DFT results

compound  theory  result
fcc Ag(100)/cubic GeTe(100) stack  r2SCAN+rVV10  shortest distance across 2.78 Å; interface dipole 0.0733 eV
fcc Al(100)/tetragonal LaCuOSe(102) stack  r2SCAN+rVV10  shortest distance across 1.80 Å; interface dipole 1.07 eV
cubic TiRu(111)/trigonal AgScSe$_{2}$(0001) stack, lattice match 2  r2SCAN+rVV10  shortest distance across 2.59 Å; interface dipole 1.20 eV
monoclinic TaTe$_{2}$(20$\bar{1}$)/TiO$_{2}$(101) [P4$_{2}$/mnm] stack  r2SCAN+rVV10  shortest distance across 3.16 Å; interface dipole -0.189 eV
Im-3m Nb(100) on R-3m CdCl2(0001), fit 2  r2SCAN+rVV10  shortest distance across 2.53 Å; interface dipole -0.963 eV
cubic CdS(100)/cubic GaAs(100) stack, lattice match 2  r2SCAN+rVV10  shortest distance across 2.40 Å; interface dipole 0.781 eV
cubic V$_{3}$Sb(100)/cubic V$_{3}$Sn(100) stack  r2SCAN+rVV10  shortest distance across 2.43 Å
tetragonal TiAl(101)/orthorhombic MgTi$_{2}$O$_{5}$(001) stack  r2SCAN+rVV10  shortest distance across 1.91 Å; interface dipole 0.275 eV
bcc Nb(110)/trigonal CaMg$_{2}$As$_{2}$(10$\bar{1}$1) stack  r2SCAN+rVV10  shortest distance across 2.72 Å; interface dipole 2.27 eV
tetragonal Sr$_{2}$Nb$_{5}$O$_{9}$(001)/α-Nd$_{2}$S$_{3}$(101) stack  r2SCAN+rVV10  shortest distance across 2.51 Å; interface dipole -0.652 eV
tetragonal TiAlN$_{2}$(001) [rock salt (100)]/cubic CdS(100) stack  r2SCAN+rVV10  shortest distance across 2.59 Å; interface dipole -2.22 eV
cubic ScAs(100)/rhombohedral CaCO$_{3}$(10$\bar{1}$4) stack  r2SCAN+rVV10  shortest distance across 2.19 Å; interface dipole 1.09 eV
Im-3m Nb(110) on R-3m Ba3As2O8(01-12)  r2SCAN+rVV10  shortest distance across 2.14 Å; interface dipole 2.45 eV
orthorhombic IrSi(011)/hexagonal CdSe(10$\bar{1}$0) stack  r2SCAN+rVV10  shortest distance across 2.31 Å; interface dipole -0.311 eV
trirutile Bi$_{2}$MgO$_{6}$(100)/sillenite Bi$_{12}$GeO$_{20}$(100) stack  r2SCAN+rVV10  shortest distance across 2.05 Å
bcc Nb(100)/monoclinic In$_{2}$Ge$_{2}$O$_{7}$(010) stack, lattice match 2  r2SCAN+rVV10  shortest distance across 2.08 Å; interface dipole -0.765 eV